Computed values

the gas-phase protolysis Sn(CH3)4 + CH3SH → Sn(CH3S)(CH3)3 + CH4 / ωB97X-D3(BJ) / Sn-S distance (new bond in the first product): 2.39 Å / Sn-S Mayer bond order (new bond in the first product): 0.97 / Hirshfeld charge on the Sn in the first product: 0.49 e / H-C distance (new bond in the second product): 1.10 Å / H-C Mayer bond order (new bond in the second product): 1.00